* [Sb(C6H4O2)(OH)4]⁻(aq), octahedral, singlet, ligand bound by 2 phenolic O; ligand, in any protonation state: catecholate: B3LYP-D4/C-PCM with 12 explicit outer waters mean Sb–O(phenolic) bond length 2.067 Å, mean Sb–O(hydroxo) distance 2.000 Å, hydrogen-bond number NHB (donor: solute, acceptor: outer waters) 4, nHB accepted from outer-shell waters 7
* α-cristobalite SiO2(101) with a single-silanol density of 4.9 nm⁻², gain peak (mostly the O-H stretch of OH bonded to Si) in the infrared difference spectrum (after less before, reacting groups only, field normal to the surface, 20 cm-1 line width) of the step O-MoOCl3* + H2S → O-MoOCl2(SH)* + HCl (earlier: MoOCl4 binds at O-H and loses Cl as HCl), in-plane cell area of 1.6 nm²: r2SCAN+rVV10 (remark: such values missed their lab check in r2SCAN+rVV10; the product may have lower forms) harmonic frequency ω 3808 1/cm